DFT results

crystal, case, theory, remark, quadrupole coupling C_Q of ¹⁷O [MHz], field-gradient asymmetry η
amorphous InGaZnO4 cooled from the melt at 270 K/ps, "O atom (bonded to 2 Ga and 1 Zn; 2.31 Å from the defect) at interstitial H (charge +1; as a hydroxyl; nearest metals In at 2.5 Å, Zn at 2.5 Å, Zn at 2.7 Å, Zn at 2.7 Å and In at 2.7 Å)", r2SCAN, such values missed their lab check; a learned potential made the glass, 5.11, 0.28